| Crystal | Symmetry | Case | Theory | Result | measured |
|---|---|---|---|---|---|
| BaAl₂ThO₆ | P4/mmm, no. 123 | - | r2SCAN meta-GGA | calculated E_g 4.39 eV | - |
| Na₂HfCl₆ | P3̄1m, no. 162 | - | r2SCAN+rVV10 | E_form -2.18 eV atom⁻¹ | Na2HfCl6 (phase not stated): formation enthalpy = -1857 kJ/mol (298 K) |
| Na₂HgF₄ | Pnma, no. 62 | - | r2SCAN meta-GGA | E_form -2.36 eV atom⁻¹ | - |
| TiTa₂NbB₄ | Pmm2, no. 25 | - | phonons alone in PBEsol, at 300 K | electron mean free path at 300 K 15.3 nm | - |
| AgSiP | R3m | - | HSE06 hybrid DFT | static dielectric constant 11.2 | - |
| Lu₂Y₃Si₃ | P6₃/mcm, no. 193 | - | r2SCAN, from the Fermi surface | mean free-carrier plasma frequency ω_pl 1.97 eV | - |
| BiCl₃ | Pnma, no. 62 | - | r2SCAN+rVV10 | highest zone-centre vibrational wavenumber excluding the longitudinal-optical (LO) shift 305 cm^-1; position of the strongest Raman peak between 120 and 400 cm⁻¹ 238 cm^-1; dS/dΩ of the strongest Raman line within 120–400 cm⁻¹ 1917.1 10⁻⁹ per cm and steradian; total Raman scattering efficiency in the 120–400 cm⁻¹ range (excluding LO modes) 4046.9 10⁻⁹ per cm and steradian; fraction of the full spectrum's integrated Raman intensity due to the strongest line from 120 to 400 cm⁻¹ 40 % | - |
| KCaI₃ | Pnma, no. 62 | - | G0W0 with spin-orbit coupling | calculated E_g 5.85 eV | - |
| LiVO₃ | R3c, no. 161 | gap: own, wavelength: 589, thickness: 500 | r2SCAN with independent particles and r2SCAN's gap, at long wavelengths | independent-particle refractive index in the long-wavelength limit 2.56; static birefringence Δn (IPA) 0.388 | - |
| Pt₂AgGa | I4/mcm, no. 140 | - | r2SCAN meta-GGA | energy width of the hyperbolic regime 0.00 eV; chroma C* 4; color coordinate L* 80; a* value 3; b* 3; minimum plasma energy over polarizations 2.85 eV | - |
| LiNbAl₂ | P4/mmm, no. 123 | - | a learned potential, which relaxed it where DFT didn't | average atomic volume at the MLIP-relaxed geometry 16.38 Å3/atom; MLFF formation energy at the MLFF-optimized geometry -0.211 eV atom⁻¹; energy above hull after MLIP-only relaxation 108 meV per atom | - |
| AlPS₄ | P222, no. 16 | - | r2SCAN meta-GGA | highest hole effective mass in any crystal direction 4.39 m_e; splitting between the top two valence bands at the VBM 0.80 eV; minimum CB to CB+1 separation ΔE_min around the CBM 0.06 eV; minimum energy spacing between the highest and second-highest valence bands near the band edge 0.65 eV; electron DOS effective mass m*_de (limited, r2SCAN) 3.18 m_e | - |